First-principles data

Within DFT (PBEsol), rhombohedral HNaSZn in R-3m is found to have a frequency of the lowest Γ-point optical mode (negative values denote imaginary frequencies) of 60.18 cm^-1, a mean electronic dielectric constant ε_∞ of 4.592, a directionally averaged long-wavelength refractive index of 2.143 and a birefringence Δn (n_e − n_o) of -0.196.
rhombohedral AgCl4Li3 in R3m was studied in PET-OMat-S (machine-learned potential), where its frequency of the lowest Γ-point optical mode (negative values denote imaginary frequencies) equals 30.53 cm^-1.
Within LDA (VWN), tetragonal ordered Ba0.75Ca0.25Te in P4/mmm (remark: doubtful) is found to have a conduction-band effective mass of 0.38 m_e.
Within MS2, rhombohedral LaPSeSr in R3m is found to have a cell volume per atom of 29.3 Å³/atom.